Computed values

With HSE06+BSE, we obtain for Mg$_{5}$ZnO$_{6}$ [P-6m2] (at 8 GPa) a binding energy of the lowest direct exciton of 0.638 eV, an energy of the lowest bright exciton of 4.201 eV and a refractive index at 589 nm with excitons of 1.798.